Calculated properties

According to SevenNet-l3i5 (machine-learned potential), Al₂As₄In₅P₃ (space group R3m, #160) has an elastic constant C44 of 24.41 GPa, a Poisson's ratio (Hill average) of 0.284, a Vickers hardness (empirical estimate) of 4.344 GPa, a longitudinal speed of sound in a polycrystal of 4.567 km/s, a transverse speed of sound in a polycrystal of 2.507 km/s and an elastic Debye temperature of 279.3 K.
At the PET-OMat-S+D3(BJ) (machine-learned potential) level, Cu₂ZnI₄ (copper zinc iodide) (space group P4̄2m, #111) shows an elastic constant C44 of 20.32 GPa, a Poisson's ratio (Hill average) of 0.310, a longitudinal speed of sound in a polycrystal of 2.922 km/s, a transverse speed of sound in a polycrystal of 1.533 km/s and an elastic Debye temperature of 164.8 K.
According to MACE-MPA-0 (machine-learned potential), BeCd₂Zn₅Se₈ (beryllium cadmium zinc selenide) (space group R3m, #160) has an elastic constant C44 of 17.67 GPa, a Poisson's ratio (Hill average) of 0.323, a longitudinal speed of sound in a polycrystal of 4.047 km/s, a transverse speed of sound in a polycrystal of 2.070 km/s and an elastic Debye temperature of 238.1 K.
According to PET-OMat-S (machine-learned potential), SrMgSe₂ (strontium magnesium selenide) (space group R3̄m, #166) has an elastic constant C44 of 30.52 GPa, a Poisson's ratio (Hill average) of 0.268, a longitudinal speed of sound in a polycrystal of 4.403 km/s, a transverse speed of sound in a polycrystal of 2.479 km/s and an elastic Debye temperature of 278.0 K.
At the PET-OMAD-S (machine-learned potential) level, Cs₄ZnSb₂ (cesium zinc antimonide) (space group R3̄m, #166) shows an elastic constant C44 of 5.72 GPa, a Poisson's ratio (Hill average) of 0.238, a longitudinal speed of sound in a polycrystal of 2.317 km/s, a transverse speed of sound in a polycrystal of 1.359 km/s and an elastic Debye temperature of 121.4 K.
At the EAM (force field) level, the Ti-W-Pd compound Ti₂WPd (space group P4/mmm, #123) shows an elastic constant C44 of 102.2 GPa, a Poisson's ratio (Hill average) of 0.355, a longitudinal speed of sound in a polycrystal of 5.285 km/s, a transverse speed of sound in a polycrystal of 2.505 km/s and an elastic Debye temperature of 327.9 K.
At the HSE06 level, the Sc-Pt-Pd-In compound ScPtPdIn (space group F4̄3m, #216) shows an elastic constant C44 of 71.94 GPa and a Poisson's ratio (Hill average) of 0.361.
According to MACE-MPA-0 (machine-learned potential), the Nb-Ag-In compound NbAgIn₂ (space group P4/mmm, #123) has an elastic constant C44 of 68.25 GPa, a Poisson's ratio (Hill average) of 0.311, a longitudinal speed of sound in a polycrystal of 4.125 km/s, a transverse speed of sound in a polycrystal of 2.160 km/s and an elastic Debye temperature of 266.6 K.